Task: estimate the r2SCAN+rVV10 result for the I4/mmm CaO2 (001)/P42/mnm MgH2 (100) interface.
Answer: W_sep 0.346 J/m2, shortest interatomic distance across the interface 2.15 Å and interface dipole barrier -1.03 eV

Task: estimate the r2SCAN+rVV10 result for the P4/nmm SrHCl (001)/Pnma LaAsTe (100) interface, coincidence cell 3.
Answer: W_sep 0.377 J/m2, shortest interatomic distance across the interface 2.86 Å and interface dipole barrier 0.187 eV

Task: estimate the r2SCAN+rVV10 result for the P21/m MoTe2 (001)/Fm-3m ZrO2 (111) interface (remark: this method failed a lab check: work of separation).
Answer: W_sep 0.450 J/m2

Q: What does r2SCAN with HSE06 band edges give for the Au/ZnS (110) interface (remark: this method failed a lab check: a barrier's change between two contacts on one III–V crystal; this method failed a lab check: a barrier's change between two nitrides or other such compounds on Si or Ge)?
A: The Schottky barrier Φ_n is 1.60 eV and the Schottky barrier Φ_p is 1.76 eV.
When Au on ZnS is measured, the Schottky barrier for electrons is 2 eV (298 K, vacuum-cleaved surface, photoresponse).

Task: estimate the r2SCAN+rVV10 result for the P-3m1 MgI2 (0001)/P63/mmc Sc2O2S (0001) interface.
Answer: W_sep 0.236 J/m2, shortest interatomic distance across the interface 3.36 Å and interface dipole barrier -0.206 eV

Task: estimate the HSE06+SOC result for GaAs0.0625Sb0.9375/AlAs0.625Sb0.375 on AlAs0.375Sb0.625(001).
Answer: CBM of AlAs0.625Sb0.375 relative to GaAs0.0625Sb0.9375 -0.0125 eV, VBM of GaAs0.0625Sb0.9375 relative to AlAs0.625Sb0.375 0.785 eV, computed energy gap of GaAs0.0625Sb0.9375 0.638 eV and computed energy gap of AlAs0.625Sb0.375 1.41 eV

Q: What does r2SCAN+rVV10 give for Fm-3m Mg2Si(111) on Fm-3m BaF2(111)?
A: The W_sep is 1.14 J/m2, the shortest interatomic distance across the interface is 1.99 Å and the interface dipole barrier is 1.53 eV.

Task: estimate the r2SCAN+rVV10 result for Fm-3m BaTe(100) on R-3m SrZrN2(10-14).
Answer: W_sep 0.584 J/m2, shortest interatomic distance across the interface 2.94 Å and interface dipole barrier 0.630 eV